Calculated properties

- Nb4Pt (C2/m): r2SCAN average distance from Nb to its 14 nearest neighbors 3.007 Å
- TaNb₃Rh₄In₂ (Amm2): r2SCAN average distance from Nb to its 14 nearest neighbors 2.960 Å
- Ti₂TaNbCu₈ (C2/m): r2SCAN average distance from Nb to its 14 nearest neighbors 2.731 Å, average distance from Ta to its 14 nearest neighbors 2.726 Å
- Hf₆TaNbAl₄ (C2/m): r2SCAN average distance from Nb to its 14 nearest neighbors 3.070 Å, average distance from Ta to its 14 nearest neighbors 3.069 Å
- Ta₃NbRu₄ (Imm2): r2SCAN average distance from Nb to its 14 nearest neighbors 2.926 Å
- TaNbRh₂In (Cmcm): r2SCAN average distance from Nb to its 14 nearest neighbors 2.957 Å